r²SCAN run on Ga4As3N [P-43m], neutral nitrogen vacancy, N-rich finished: E_f = 1.85 eV
r²SCAN+rVV10 run on Ba2SiSe4 [P21/m], neutral silicon vacancy, Si-rich finished: E_f = 3.82 eV
r²SCAN run on HfTi5N5 [C2/m], neutral N vacancy, site 2b at 0 0.5 0, N-rich finished: E_f = 3.28 eV
r²SCAN run on D03 Fe3Co [Fm-3m], neutral cobalt vacancy, Co-rich finished: E_f = 3.03 eV
r²SCAN run on ScRuP [P-62m], neutral scandium vacancy, Sc-rich finished: E_f = 3.42 eV
r²SCAN run on AgMo6S8 [R-3], neutral sulfur vacancy, S-rich chemical potential, lattice site 6c, frac. coords. [0, 0, 0.22] (remark: ends as Ag on S's site beside a vacancy of Ag) finished: E_f = 2.86 eV
r²SCAN run on La2Au4Ga3Al [P-4m2], neutral Al vacancy, Al-rich finished: E_f = 1.70 eV
r²SCAN run on Hf3Al3C5 [P63/mmc], neutral Al vacancy, site 4f at 1/3 2/3 0.18, Al-rich finished: E_f = 2.48 eV
r²SCAN run on Ba4MgAu [P-1], neutral magnesium vacancy, Mg-rich finished: E_f = 0.42 eV
r²SCAN run on xenotime yttrium phosphate [I41/amd], neutral phosphorus vacancy, P-rich finished: E_f = 14.03 eV
r²SCAN run on ZrAl8C7 [R-3m], neutral aluminum vacancy, Al-rich chemical potential, lattice site 6c, frac. coords. [0, 0, 0.18] finished: E_f = 4.50 eV
r²SCAN run on Heusler Ni2TiGa, neutral gallium vacancy, Ga-rich (remark: ends as Ni on Ga's site beside a vacancy of Ni) finished: E_f = 1.68 eV